Simulation summary

formula	symmetry	system	functional	result
Y$_4$C$_2$Te	-	film with its surfaces parallel to the (11$\bar{2}$0) planes, thickness t ≈ 7 Å (ordered-cell indices)	LDA	work function 3.1 eV
rhombohedral bismuth iron oxide	R3c, #161	substitutional vanadium on the Bi site, 1 of 8 replaced	HLE16	total spin magnetic moment of the cell 1.996 μB; max. atomic spin moment m$_s$ 3.894 μB
Ga$_2$ZnIr$_3$	P4/mmm, #123	(110) face, 8.5 Å slab	TM	electronic DOS in a window of about ±0.2 eV centered on the Fermi energy 0.513 states/eV per atom
Mg2Sc2MnS6	-	(110) film, about 10 Å thick (on the ordered crystal's own axes), with Te for the outermost S	r2SCAN	max. atomic spin moment m$_s$ 4.392 μB